{"formula": "monoclinic tantalum niobium carbide (Ta4Nb2C5)", "sg": "C2/m", "case": "(110)-oriented surface, 13.5 Å thick film", "xc": "r²SCAN+SOC", "remark": "doubtful: it includes the strain energy of another functional's geometry", "γ_surf [J/m^2]": 2.94}
{"formula": "orthorhombic Au2Zn3 intermetallic", "sg": "Fdd2", "case": "(100)-oriented surface, 6.9 Å thick film", "xc": "SG4", "remark": "doubtful: it includes the strain energy of another functional's geometry", "γ_surf [J/m^2]": 0.90}
{"formula": "tetragonal TiIr2Ga intermetallic", "sg": "I4/mmm", "case": "(100)-oriented surface, 4.1 Å thick film", "xc": "optPBE-vdW", "remark": "doubtful: it includes the strain energy of another functional's geometry", "γ_surf [J/m^2]": 2.24}
{"formula": "Ti2Nb2CN3", "sg": "C2/m", "case": "(010) surface, 4.6 Å film", "xc": "GGA-PBEsol", "γ_surf [J/m^2]": 3.07}
{"formula": "hexagonal Cr4AuGeC2 (11-20)", "sg": "P-6m2", "case": "7.2 Å thick film", "xc": "GGA-PBEsol", "γ_surf [J/m^2]": 2.48}
{"formula": "tetragonal zirconium nickel copper silicide (ZrNiCuSi2)", "sg": "I-4m2", "case": "(100)-oriented surface, 3.7 Å thick film", "xc": "GGA-PBEsol", "γ_surf [J/m^2]": 2.26}
{"formula": "tetragonal Ca2LaCu intermetallic", "sg": "P4mm", "case": "(110)-oriented surface, 10.2 Å thick film", "xc": "HSE06", "remark": "doubtful: it includes the strain energy of another functional's geometry", "γ_surf [J/m^2]": 0.56}
{"formula": "orthorhombic Sc2Ru3Al intermetallic", "sg": "Cmmm", "case": "(010)-oriented surface, 19.7 Å thick film", "xc": "vdW-DF3-opt2", "γ_surf [J/m^2]": 2.16}
{"formula": "orthorhombic barium manganese fluoride (BaMnF4)", "sg": "Cmc21", "case": "(010)-oriented surface, 22.6 Å thick film", "xc": "r²SCAN+rVV10", "remark": "not the ground state; doubtful: it includes the strain energy of another functional's geometry", "γ_surf [J/m^2]": 0.46}
{"formula": "orthorhombic CaLa2Ni2 intermetallic", "sg": "Cmmm", "case": "(100)-oriented surface, 8.3 Å thick film", "xc": "r²SCAN+rVV10", "remark": "doubtful: the cells may differ in a second way, such as a distortion that only some of them made, so their differences needn't come from the stated change", "γ_surf [J/m^2]": 0.90}
{"formula": "tetragonal U2Pt2In intermetallic", "sg": "P4/mbm", "case": "(100)-oriented surface, 7.7 Å thick film", "xc": "HSE06", "remark": "not the ground state; doubtful: it includes the strain energy of another functional's geometry", "γ_surf [J/m^2]": 1.66}
{"formula": "tetragonal hafnium silicide (Hf3Si2)", "sg": "P4/mbm", "case": "(100)-oriented surface, 17.4 Å thick film", "xc": "r²SCAN+SOC", "remark": "doubtful: it includes the strain energy of another functional's geometry", "γ_surf [J/m^2]": 2.49}
{"formula": "monoclinic NbRh intermetallic", "sg": "P21/m", "case": "(010)-oriented surface, 9.1 Å thick film", "xc": "HSE06", "remark": "doubtful: it includes the strain energy of another functional's geometry", "γ_surf [J/m^2]": 2.55}
{"formula": "tetragonal uranium copper arsenide (UCuAs2)", "sg": "P4/nmm", "case": "(100)-oriented surface, 7.8 Å thick film", "xc": "GGA-PBEsol", "γ_surf [J/m^2]": 1.37}
{"formula": "orthorhombic Mg2Y3Au2AgIn (110)", "sg": "Amm2", "case": "7.7 Å thick film", "xc": "optPBE-vdW", "remark": "doubtful: it includes the strain energy of another functional's geometry", "γ_surf [J/m^2]": 1.21}
{"formula": "tetragonal Ca4Sb2N (100)", "sg": "I4/mmm", "case": "11.8 Å thick film", "xc": "PET-OMAD-S (machine-learned potential)", "γ_surf [J/m^2]": 0.71}
{"formula": "monoclinic CaAgGa4 intermetallic", "sg": "C2/m", "case": "(110)-oriented surface, 10.2 Å thick film", "xc": "GGA-PBEsol", "γ_surf [J/m^2]": 0.80}
{"formula": "tetragonal NbW5Mo4 intermetallic", "sg": "P4/mmm", "case": "(101)-oriented surface, 12.4 Å thick film", "xc": "GGA-PBEsol", "γ_surf [J/m^2]": 3.84}
{"formula": "Cs2PbBrI3", "sg": "Immm", "case": "(010) surface, 9.3 Å film", "xc": "HSE06", "γ_surf [J/m^2]": 0.08}
{"formula": "YZrP2", "sg": "R-3m", "case": "(10-10) surface, 11.0 Å film", "xc": "GGA-PBEsol", "γ_surf [J/m^2]": 2.07}
{"formula": "monoclinic titanium copper silicide (Ti4CuSi4)", "sg": "C2/m", "case": "(010)-oriented surface, 7.2 Å thick film", "xc": "SG4", "remark": "doubtful: it includes the strain energy of another functional's geometry", "γ_surf [J/m^2]": 2.67}
{"formula": "tetragonal VCr2 intermetallic", "sg": "I4/mmm", "case": "(001)-oriented surface, 4.3 Å thick film", "xc": "PBEsol+SOC", "remark": "doubtful", "γ_surf [J/m^2]": 3.93}
{"formula": "orthorhombic Ga5N2P3 (100)", "sg": "Imm2", "case": "3.6 Å thick film", "xc": "HSEsol", "remark": "doubtful: it includes the strain energy of another functional's geometry", "γ_surf [J/m^2]": 0.65}
{"formula": "orthorhombic barium calcium cadmium arsenide (BaCaCdAs2)", "sg": "Cmc21", "case": "(100)-oriented surface, 6.6 Å thick film", "xc": "GGA-PBEsol", "γ_surf [J/m^2]": 0.90}
{"formula": "CaIrO3-type NaCoF3 (110)", "case": "5.7 Å thick film", "xc": "GGA-PBEsol", "γ_surf [J/m^2]": 0.49}
{"formula": "trigonal ZrNiAuAl intermetallic", "sg": "P-3m1", "case": "(10-10)-oriented surface, 3.7 Å thick film", "xc": "r²SCAN+SOC", "remark": "doubtful: it includes the strain energy of another functional's geometry", "γ_surf [J/m^2]": 2.19}
{"formula": "tetragonal ordered CdS0.8Se0.2 (100)", "sg": "I-4", "case": "13.9 Å thick film", "xc": "r²SCAN", "γ_surf [J/m^2]": 0.79}
{"formula": "KTiS2", "sg": "R3m", "case": "(11-20) surface, 3.5 Å film", "xc": "GGA-PBEsol", "remark": "doubtful: the cell's symmetry or starting geometry may have kept it from a lower structure", "γ_surf [J/m^2]": 0.33}
{"formula": "Rb2HOCl", "sg": "P21/m", "case": "(010) surface, 4.4 Å film", "xc": "r²SCAN", "γ_surf [J/m^2]": 0.26}
{"formula": "CaMgF4", "sg": "C2/c", "case": "(110) surface, 9.6 Å film", "xc": "MACE-MPA-0 (machine-learned potential)", "γ_surf [J/m^2]": 0.65}
{"formula": "tetragonal HfTiMoPd intermetallic", "sg": "P4mm", "case": "(110)-oriented surface, 4.6 Å thick film", "xc": "r²SCAN+rVV10", "remark": "doubtful: it includes the strain energy of another functional's geometry", "γ_surf [J/m^2]": 2.33}
{"formula": "cubic titanium ruthenium silicide (TiRu2Si)", "sg": "Fm-3m", "case": "(110)-oriented surface, 18.9 Å thick film", "xc": "GGA-PBEsol", "γ_surf [J/m^2]": 2.76}